DFT results

formula; symmetry; theory; result
Ca2 Pd7; R-3m, No. 166; r2SCAN meta-GGA; "Pd 4d electron count per atom (filled states) 9.4; normalized first moment of the occupied Pd 4d projected density of states about EF -2.58 eV"
Be4Si2O7(OH)2; Cmc21; r2SCAN meta-GGA; "H 1s electron count per atom (filled states) 0.3; occupied H 1s band center relative to the valence band maximum -5.21 eV; Si 3p electron count per atom (filled states) 0.9; occupied Si 3p band center relative to the valence band maximum -4.25 eV; O 2p electron count per atom (filled states) 5.1; occupied O 2p band center relative to the valence band maximum -2.69 eV"